## Ta$_{3}$NbW$_{2}$ [No. 123]
r2SCAN results
interband part of Im ε(ω) at a photon energy of 3 eV: 17
interband part of Im ε(ω) at a photon energy of 5 eV: 22

## BaPtAl [No. 62]
r2SCAN results
interband part of Im ε(ω) at a photon energy of 0.5 eV: 58
interband part of Im ε(ω) at a photon energy of 0.75 eV: 46
interband part of Im ε(ω) at a photon energy of 1 eV: 38
interband part of Im ε(ω) at a photon energy of 1.25 eV: 24
interband part of Im ε(ω) at a photon energy of 1.5 eV: 19
interband part of Im ε(ω) at a photon energy of 2 eV: 13

## Pd4CuAu3 [I4/mmm]
r2SCAN results
interband part of Im ε(ω) at a photon energy of 3 eV: 11
interband part of Im ε(ω) at a photon energy of 5 eV: 5.0

## MgCo2Si [P4/mmm]
r2SCAN results
interband part of Im ε(ω) at a photon energy of 3 eV: 9.7
interband part of Im ε(ω) at a photon energy of 5 eV: 8.1

## AgCuScSe3 [Cmcm]
r²SCAN+rVV10 results
interband part of Im ε(ω) at a photon energy of 3 eV: 10
interband part of Im ε(ω) at a photon energy of 5 eV: 7.1

## Sr$_{2}$Pt$_{4}$InSb$_{3}$ [No. 115]
r2SCAN results
interband part of Im ε(ω) at a photon energy of 0.5 eV: 53
interband part of Im ε(ω) at a photon energy of 0.75 eV: 34
interband part of Im ε(ω) at a photon energy of 1 eV: 21
interband part of Im ε(ω) at a photon energy of 1.25 eV: 15
interband part of Im ε(ω) at a photon energy of 1.5 eV: 15
interband part of Im ε(ω) at a photon energy of 2 eV: 14

## Zr2AuGa2 [C2/m]
r2SCAN results
interband part of Im ε(ω) at a photon energy of 0.5 eV: 51
interband part of Im ε(ω) at a photon energy of 0.75 eV: 43
interband part of Im ε(ω) at a photon energy of 1 eV: 35
interband part of Im ε(ω) at a photon energy of 1.25 eV: 28
interband part of Im ε(ω) at a photon energy of 1.5 eV: 23
interband part of Im ε(ω) at a photon energy of 2 eV: 17

## MgGa$_{3}$Al [No. 64]
r2SCAN results
interband part of Im ε(ω) at a photon energy of 3 eV: 11
interband part of Im ε(ω) at a photon energy of 5 eV: 2.2

## LaYAgGa [F-43m]
r2SCAN results
interband part of Im ε(ω) at a photon energy of 0.5 eV: 31
interband part of Im ε(ω) at a photon energy of 0.75 eV: 69
interband part of Im ε(ω) at a photon energy of 1 eV: 32
interband part of Im ε(ω) at a photon energy of 1.25 eV: 27
interband part of Im ε(ω) at a photon energy of 1.5 eV: 24
interband part of Im ε(ω) at a photon energy of 2 eV: 16

## Sr$_{2}$AgSn$_{2}$ [No. 12]
r2SCAN results
interband part of Im ε(ω) at a photon energy of 0.5 eV: 11
interband part of Im ε(ω) at a photon energy of 0.75 eV: 8.9
interband part of Im ε(ω) at a photon energy of 1 eV: 9.0
interband part of Im ε(ω) at a photon energy of 1.25 eV: 11
interband part of Im ε(ω) at a photon energy of 1.5 eV: 14
interband part of Im ε(ω) at a photon energy of 2 eV: 18

## La2RuRh3As4 [P-4m2]
r2SCAN results
interband part of Im ε(ω) at a photon energy of 3 eV: 11
interband part of Im ε(ω) at a photon energy of 5 eV: 9.7

## ZrTi$_{4}$Ni [No. 123]
r2SCAN results
interband part of Im ε(ω) at a photon energy of 0.5 eV: 87
interband part of Im ε(ω) at a photon energy of 0.75 eV: 60
interband part of Im ε(ω) at a photon energy of 1 eV: 51
interband part of Im ε(ω) at a photon energy of 1.25 eV: 44
interband part of Im ε(ω) at a photon energy of 1.5 eV: 33
interband part of Im ε(ω) at a photon energy of 2 eV: 20

## ScFe$_{3}$B$_{2}$ [No. 191]
r2SCAN results
interband part of Im ε(ω) at a photon energy of 0.5 eV: 62
interband part of Im ε(ω) at a photon energy of 0.75 eV: 43
interband part of Im ε(ω) at a photon energy of 1 eV: 35
interband part of Im ε(ω) at a photon energy of 1.25 eV: 34
interband part of Im ε(ω) at a photon energy of 1.5 eV: 29
interband part of Im ε(ω) at a photon energy of 2 eV: 19

## La$_{2}$MgCu$_{4}$Si$_{3}$ [No. 115]
r2SCAN results
interband part of Im ε(ω) at a photon energy of 0.5 eV: 44
interband part of Im ε(ω) at a photon energy of 0.75 eV: 38
interband part of Im ε(ω) at a photon energy of 1 eV: 27
interband part of Im ε(ω) at a photon energy of 1.25 eV: 19
interband part of Im ε(ω) at a photon energy of 1.5 eV: 17
interband part of Im ε(ω) at a photon energy of 2 eV: 14

## FePd$_{6}$Te [No. 123]
r2SCAN results
interband part of Im ε(ω) at a photon energy of 0.5 eV: 67
interband part of Im ε(ω) at a photon energy of 0.75 eV: 54
interband part of Im ε(ω) at a photon energy of 1 eV: 48
interband part of Im ε(ω) at a photon energy of 1.25 eV: 43
interband part of Im ε(ω) at a photon energy of 1.5 eV: 38
interband part of Im ε(ω) at a photon energy of 2 eV: 29

## Sr2Rh2Sn [C2/c]
r2SCAN results
interband part of Im ε(ω) at a photon energy of 3 eV: 8.4
interband part of Im ε(ω) at a photon energy of 5 eV: 4.1